DFT results

With r²SCAN, we obtain for Hf4AuAl3 in Pmm2 a formation energy from the elements of -0.46 eV/atom. With r2SCAN+rVV10, we obtain for orthorhombic MgSn3Cl8 in C222 a formation energy from the elements of -1.38 eV/atom. Calculations on BaSrCmNbO6 in P-1 with r²SCAN yield a formation energy from the elements of -3.26 eV/atom. With r²SCAN, we obtain for orthorhombic YRh5P2 in Immm a formation energy from the elements of -0.91 eV/atom. Calculations on tetragonal SrAg2Sn2 in P4/nmm with r²SCAN yield a formation energy from the elements of -0.36 eV/atom. Calculations on tetragonal RbInNpCl6 in P42nm with r2SCAN+rVV10 yield a formation energy from the elements of -1.96 eV/atom. With r2SCAN+rVV10, we obtain for monoclinic CsAuSiS3 in C2/m a formation energy from the elements of -0.93 eV/atom. Calculations on monoclinic TiAu3Zn in C2/m with r²SCAN yield a formation energy from the elements of -0.31 eV/atom. Calculations on BaCa2Zn in P4/mmm with r²SCAN yield a formation energy from the elements of -0.08 eV/atom. Calculations on tetragonal Mn2Fe in I4/mmm with r²SCAN yield a formation energy from the elements of 0.05 eV/atom. With r²SCAN, we obtain for rhombohedral Zn7Ga6 in R-3m a formation energy from the elements of 0.12 eV/atom. Calculations on Mn2RhPd9 in P4/mmm with r²SCAN yield a formation energy from the elements of -0.22 eV/atom. With r2SCAN+rVV10, we obtain for cubic Ag3TiS4 in P-43m a formation energy from the elements of -0.52 eV/atom. Calculations on Mg6RuTe2 in P-62m with r²SCAN yield a formation energy from the elements of -0.39 eV/atom. With r²SCAN, we obtain for tetragonal CaIrIn5 in P4/mmm a formation energy from the elements of -0.41 eV/atom. With r2SCAN+rVV10, we obtain for monoclinic TlAgHgS2 in C2/m a formation energy from the elements of -0.23 eV/atom. Calculations on monoclinic C9H6INO in P21/c with r2SCAN+rVV10 yield a formation energy from the elements of 0.05 eV/atom. Calculations on RbAgPuTe2S in P21/m with r2SCAN+rVV10 yield a formation energy from the elements of -1.17 eV/atom. With r²SCAN, we obtain for tetragonal MgSn2 in I41/amd a formation energy from the elements of 0.01 eV/atom. Calculations on FeCo3B4 in Pm with r²SCAN yield a formation energy from the elements of -0.26 eV/atom. With r²SCAN, we obtain for cubic ScFe4Ga in F-43m a formation energy from the elements of -0.09 eV/atom. Calculations on monoclinic CmTaO4 in P2/c with r²SCAN yield a formation energy from the elements of -3.42 eV/atom. With r²SCAN, we obtain for tetragonal IrCu4Zn5 in P4/mmm a formation energy from the elements of -0.14 eV/atom. Calculations on hexagonal Cr3GeC2 in P63/mmc with r²SCAN yield a formation energy from the elements of -0.02 eV/atom. With r²SCAN, we obtain for hexagonal SrPd6Ge4 in P-6m2 a formation energy from the elements of -0.62 eV/atom. With r²SCAN, we obtain for rhombohedral Ti3Ta2Al2 in R-3m a formation energy from the elements of -0.23 eV/atom. With r²SCAN, we obtain for IrAu5Zn6 in C2/m a formation energy from the elements of -0.21 eV/atom. Calculations on monoclinic SrFeTeO6 in C2 with r2SCAN+U yield a formation energy from the elements of -1.83 eV/atom. Calculations on trigonal KCaErCl6 in P-31c with r2SCAN+rVV10 yield a formation energy from the elements of -2.66 eV/atom. With r2SCAN+U, we obtain for orthorhombic Cu2FeSbO6 in Ibca a formation energy from the elements of -1.31 eV/atom. Calculations on orthorhombic NiPd14Pt in Amm2 with r²SCAN yield a formation energy from the elements of 0.01 eV/atom. With r²SCAN, we obtain for orthorhombic Sr6Ge5N2 in Pmmn a formation energy from the elements of -0.78 eV/atom.